Compound; Symmetry; Method; Volume [Å³/atom]
Ba₂TlIO₆; R-3, rhombohedral; MACE-MPA-0 (machine-learned potential); 18.1